DFT results

Within DFT (LDA), the (11-20) HgZnSe2 surface (R3m) (slab thickness = 10.4 Å) is found to have a calculated band gap of 0.88 eV.